Task: estimate the DFT-PBEsol result for Ga2 Se1 Te1 (R-3m).
Answer: volume 22.2 Å³ per atom

Task: estimate the DFT-PBEsol result for BaCdBiH (P3m1).
Answer: volume 25.9 Å³ per atom

Q: What does HISS give for Z phase (TaCrN) (+1% biaxial strain in the (100) plane, other dimensions held)?
A: The lowest optical phonon at the zone centre (negative if imaginary) is 115.5 cm⁻¹.

Task: estimate the r2SCAN+D3(BJ)-ATM result for Al1 Ga2 In1 P4 (Amm2).
Answer: calculated smallest direct gap 1.723 eV

Task: estimate the DFT-r2SCAN result for Ge1 Mo1 Nb1 Si1 (Pmm2).
Answer: density of states within about 0.2 eV of the Fermi level 0.516 states/eV per atom

Task: estimate the PET-OMat-S (machine-learned potential) result for Ga8P7As (P3m1).
Answer: mean lattice thermal conductivity at 300 K 42.69 W/(m K), lattice thermal conductivity across the c axis at 300 K 49.38 W/(m K), lattice thermal conductivity along the c axis at 300 K 29.32 W/(m K) and mean lattice thermal conductivity at 300 K with a single isotope of each element 44.59 W/(m K)

Q: What does DFT-HSE06 give for Al1 Cu1 S2 (P3m1)?
A: The density is 3.871 g/cm³, the mean distance to the nearest neighbour is 2.309 Å, the lattice constant a is 3.503 Å, the lattice constant c is 6.242 Å and the mean distance from the Cu site to its 4 nearest neighbours is 2.380 Å.
Experiment gives Al1 Cu1 S2 (chalcopyrite, I-42d) a density of 3.47 g/cm³.

Q: What does DFT-HSE06 give for In1 O3 Sc1 (P6_3/mmc) (on the lattice of InGaO3)?
A: The calculated smallest direct gap is 4.673 eV.